{"formula": "amorphous SiO2 surface with an OH density of 4.1 nm⁻²", "case": "reaction Ru(PhEt)(Et-chd) → Ru(PhEt)* + Et-chd (Ru(PhEt)(Et-chd) = (1-ethyl-1,4-cyclohexadiene)(ethylbenzene)ruthenium) at a full inhibitor layer of trimethoxy(propyl)silane (bound by Si(nPr)(OMe)3 + H* → SiC5H13O2* + CH4O; 2.8 per nm²), 1.45 nm² periodic slab model", "xc": "HSE06-D3(BJ)//r2SCAN+rVV10", "remark": "not checked against measurements; from a constrained structure, not a true saddle; one patch of a glass that a learned potential made; the slab has a lower form", "TS energy relative to separated reactants [eV]": 5.51, "shift of the transition-state energy by the inhibitor, inhibited less uninhibited surface, each at its best site [eV]": 5.15}